Calculated properties

amorphous InGaZnO4 (cooled at 3 K/ps), O atom (bonded to 1 In, 2 Ga and 1 Zn; 2.77 Å from the defect) at an O vacancy holding one H (charge -1; as H on metal; the missing O was bonded to 3 In; nearest metals In at 1.6 Å, In at 2.1 Å, In at 2.2 Å, Ga at 2.9 Å and Ga at 3.5 Å) | DFT (r2SCAN) (remark: not checked against measurements; a learned potential made the glass; metals trap two of the electrons, and in HSE06 such forms are almost never as stable as charge +1; without the cell's charged background, about 0.2 eV higher per unit of positive charge; with the core hole its sign may differ) | initial-state ΔBE(O 1s) vs. the O mean in the defect-free film -0.45 eV | initial-state ΔBE(O 1s) vs. the same atom without the defect -0.10 eV